First-principles data

Q: What does r²SCAN+rVV10 with HSE06 band edges give for the 2D heterostructure ZrSeS/PdSe₂?
A: The electron barrier from the lower sheet into the upper is -1.08 eV.

Q: What does r²SCAN+rVV10 with HSE06 band edges give for the 2D heterostructure Bi₂Te₂S/GaS?
A: The electron barrier from the lower sheet into the upper is -1.38 eV.

Task: estimate the r²SCAN+rVV10 with HSE06 band edges result for the 2D heterostructure InSe/MgPSe₃.
Answer: electron barrier from the lower sheet into the upper -0.505 eV

Task: estimate the r²SCAN+rVV10 with HSE06 band edges result for the 2D heterostructure WSeTe/Mo₀.₂₅W₀.₇₅S₂.
Answer: electron barrier from the lower sheet into the upper 0.700 eV

Task: estimate the r²SCAN+rVV10 with HSE06 band edges result for HfSe3 on SnSe2.
Answer: electron barrier from the lower sheet into the upper 0.367 eV

Task: estimate the r²SCAN+rVV10 with HSE06 band edges result for HfSe3 on HfS2.
Answer: electron barrier from the lower sheet into the upper 0.192 eV

Q: What does r²SCAN+rVV10 with HSE06 band edges give for the 2D heterostructure Mo₀.₅W₀.₅S₂/WSe₂?
A: The electron barrier from the lower sheet into the upper is -0.481 eV.

Task: estimate the r²SCAN+rVV10 with HSE06 band edges result for the 2D heterostructure ZrSeS/WSe₂.
Answer: electron barrier from the lower sheet into the upper -1.32 eV

Q: What does r²SCAN+rVV10 with HSE06 band edges give for HfS2 on GaS?
A: The electron barrier from the lower sheet into the upper is -1.34 eV.

Task: estimate the r²SCAN+rVV10 with HSE06 band edges result for MgI2 on MoS2.
Answer: electron barrier from the lower sheet into the upper 1.66 eV

Q: What does r²SCAN+rVV10 with HSE06 band edges give for the 2D heterostructure AlOCl/GeS?
A: The electron barrier from the lower sheet into the upper is 1.72 eV.

Task: estimate the r²SCAN+rVV10 with HSE06 band edges result for the 2D heterostructure BiOCl/HfS₂.
Answer: electron barrier from the lower sheet into the upper 0.212 eV

Q: What does r²SCAN+rVV10 with HSE06 band edges give for the 2D heterostructure InOCl/GeSe?
A: The electron barrier from the lower sheet into the upper is -1.27 eV.

Task: estimate the r²SCAN+rVV10 with HSE06 band edges result for the 2D heterostructure GeI₂/In2Se3-oct.
Answer: electron barrier from the lower sheet into the upper 1.73 eV

Task: estimate the r²SCAN+rVV10 with HSE06 band edges result for the 2D heterostructure WSi₂N₄/WSTe.
Answer: electron barrier from the lower sheet into the upper -0.0510 eV

Task: estimate the r²SCAN+rVV10 with HSE06 band edges result for the 2D heterostructure LaOCl/WTe₂.
Answer: electron barrier from the lower sheet into the upper 1.39 eV

Task: estimate the r²SCAN+rVV10 with HSE06 band edges result for the 2D heterostructure PtTe₂/Mo₀.₅W₀.₅Te₂.
Answer: electron barrier from the lower sheet into the upper -0.206 eV

Task: estimate the r²SCAN+rVV10 with HSE06 band edges result for the 2D heterostructure WSSe/PtSTe.
Answer: electron barrier from the lower sheet into the upper 0.417 eV

Task: estimate the r²SCAN+rVV10 with HSE06 band edges result for SnO on WSTe.
Answer: electron barrier from the lower sheet into the upper 0.842 eV

Task: estimate the r²SCAN+rVV10 with HSE06 band edges result for the 2D heterostructure WTeS/ZrS₂.
Answer: electron barrier from the lower sheet into the upper 0.599 eV

Q: What does r²SCAN+rVV10 with HSE06 band edges give for the 2D heterostructure LaOI/ZrSSe?
A: The electron barrier from the lower sheet into the upper is 2.45 eV.

Q: What does r²SCAN+rVV10 with HSE06 band edges give for the 2D heterostructure LaOCl/SbI₃?
A: The electron barrier from the lower sheet into the upper is 1.87 eV.

Task: estimate the r²SCAN+rVV10 with HSE06 band edges result for the 2D heterostructure SnO/GaS.
Answer: electron barrier from the lower sheet into the upper 1.38 eV

Task: estimate the r²SCAN+rVV10 with HSE06 band edges result for the 2D heterostructure MgBr₂/Bi₂Se₃.
Answer: electron barrier from the lower sheet into the upper 3.26 eV